Calculated properties

| Crystal | System | Functional | Remark | Voronoi spin population of the atom [electrons] | PAW-sphere s spin population of the atom [electrons] | p-orbital spin population in the atom's PAW sphere [electrons] |
|---|---|---|---|---|---|---|
| c-Si | pair made of a substitutional platinum impurity and an interstitial oxygen atom, charge +1, spin 1/2, about Cs symmetry, nucleus: Si with 4 Si at 2.35 to 2.37 Å, 5.89 Å from the atom with the most spin, mean of 2 alike | HSE06 | probably depends on the cell's size | 0.012 | 0.001 | 0.005 |